First-principles data

According to HSE06 on r2SCAN geometries, an O atom (bonded to 1 Ga and 3 Zn; 3.99 Å from the defect) at an O vacancy holding two H (charge +2; as one H on metal and a hydroxyl; the missing O was bonded to 2 In, 1 Ga and 1 Zn; nearest metals Ga at 1.9 Å, Zn at 2.1 Å, In at 2.3 Å, In at 2.5 Å and Zn at 3.3 Å) in InGaZnO₄ quenched into the amorphous state at 3 K ps⁻¹ (remark: such values missed their lab check; a learned potential made the glass) has a quadrupole coupling C_Q of ¹⁷O of 2.45 MHz.